Computed values

| compound | system | theory | remark | lower limit of log10 of the uptake rate on TiN(100) over that on SiO2 (150 °C) | lower limit of log10 of the uptake rate on TiN(100) over that on SiO2 (250 °C) | upper limit of log10 of the uptake rate on TiN(100) over that on SiO2 (150 °C) | upper limit of log10 of the uptake rate on TiN(100) over that on SiO2 (250 °C) |
|---|---|---|---|---|---|---|---|
| bare TiN(100) vs. amorphous SiO2 (4.1 OH nm⁻²) | initial uptake of W(CO)6 after the inhibitor (dimethylamino)trimethylsilane (100 Pa; a full layer wherever it stays), precursor gas at 10 Pa | transition-state theory on optB88-vdW//r2SCAN+rVV10 (no better than guessing on published processes) | r2SCAN+rVV10 missed its lab check on sticking probabilities; first steps on ideal surfaces, not a film's selectivity; one patch of a glass that a learned potential made; the limits are for a further step that takes 1 s or no time; the slab has a lower form; this approach missed its lab check on selectivity; uptake on SiO2 is rough | 19.4 | 12.9 | 21.9 | 18.6 |